Simulation summary

monoclinic V6C5 (No. 12), Va_{V}× center (site 2 of 2), 33-atom cell, V-rich | r²SCAN | formation energy: 4.4 eV
Cs2BaSn2S4 (No. 12), V_{Cs}× center, 27-atom cell, from the pure elements | GGA-PBEsol | formation energy: 2.2 eV
Ba4CaAl5Sn (P-6m2), neutral Ba vacancy (14-fold site), 33-atom cell, from the pure elements | DFT-LDA (remark: doubtful: it includes the strain energy of another functional's geometry) | formation energy: 2.2 eV
AuCuSi2 (No. 10), Si_{Cu}× center, 32-atom cell, from the pure elements | HSE (remark: doubtful: it includes the strain energy of another functional's geometry) | formation energy: 2.1 eV